{"formula": "intermetallic La2NiCu5", "sg": "Cmcm, #63", "xc": "r²SCAN", "interband ε2 (3 eV)": 12, "interband ε2 (5 eV)": 5.3}
{"formula": "rock-salt europium monoxide", "xc": "r²SCAN", "interband ε2 (0.5 eV)": 14, "interband ε2 (0.75 eV)": 8.6, "interband ε2 (1 eV)": 7.6, "interband ε2 (1.25 eV)": 16, "interband ε2 (1.5 eV)": 9.0, "interband ε2 (2 eV)": 5.2}
{"formula": "AgMo6Te6 (silver molybdenum telluride)", "sg": "C2/m, #12", "xc": "r2SCAN+rVV10", "interband ε2 (0.5 eV)": 2.0, "interband ε2 (0.75 eV)": 4.3, "interband ε2 (1 eV)": 4.5, "interband ε2 (1.25 eV)": 8.8, "interband ε2 (1.5 eV)": 10, "interband ε2 (2 eV)": 15}
{"formula": "intermetallic Au2AgIn", "sg": "Pmmn, #59", "xc": "r²SCAN", "interband ε2 (0.5 eV)": 74, "interband ε2 (0.75 eV)": 28, "interband ε2 (1 eV)": 18, "interband ε2 (1.25 eV)": 15, "interband ε2 (1.5 eV)": 12, "interband ε2 (2 eV)": 12}
{"formula": "Y6Te2S", "sg": "C2/m, #12", "xc": "r2SCAN+rVV10", "interband ε2 (0.5 eV)": 39, "interband ε2 (0.75 eV)": 32, "interband ε2 (1 eV)": 22, "interband ε2 (1.25 eV)": 17, "interband ε2 (1.5 eV)": 16, "interband ε2 (2 eV)": 14}
{"formula": "intermetallic Ba2RhPdZn6", "sg": "Fm-3m, #225", "xc": "r²SCAN", "interband ε2 (0.5 eV)": 14, "interband ε2 (0.75 eV)": 26, "interband ε2 (1 eV)": 6.3, "interband ε2 (1.25 eV)": 3.6, "interband ε2 (1.5 eV)": 7.5, "interband ε2 (2 eV)": 9.1}
{"formula": "Cu6TiVSe8 (copper titanium vanadium selenide)", "sg": "P-4m2, #115", "xc": "r²SCAN", "interband ε2 (3 eV)": 10, "interband ε2 (5 eV)": 4.4}
{"formula": "intermetallic Sc3Rh4In", "sg": "R-3m, #166", "xc": "r²SCAN", "interband ε2 (0.5 eV)": 92, "interband ε2 (0.75 eV)": 73, "interband ε2 (1 eV)": 51, "interband ε2 (1.25 eV)": 26, "interband ε2 (1.5 eV)": 19, "interband ε2 (2 eV)": 12}
{"formula": "BaPt2Zn9", "sg": "I41/amd", "xc": "r²SCAN", "interband ε2 (0.5 eV)": 117, "interband ε2 (0.75 eV)": 75, "interband ε2 (1 eV)": 48, "interband ε2 (1.25 eV)": 29, "interband ε2 (1.5 eV)": 27, "interband ε2 (2 eV)": 19}
{"formula": "Ti2GeSi", "sg": "P21/m", "xc": "r²SCAN", "interband ε2 (3 eV)": 11, "interband ε2 (5 eV)": 13}
{"formula": "Li2Mn2As2H", "sg": "I4/mmm, #139", "xc": "r²SCAN", "interband ε2 (0.5 eV)": 11, "interband ε2 (0.75 eV)": 8.6, "interband ε2 (1 eV)": 10, "interband ε2 (1.25 eV)": 13, "interband ε2 (1.5 eV)": 11, "interband ε2 (2 eV)": 7.2}
{"formula": "Ca6Ga5", "sg": "Immm", "xc": "r²SCAN", "interband ε2 (3 eV)": 8.5, "interband ε2 (5 eV)": 4.2}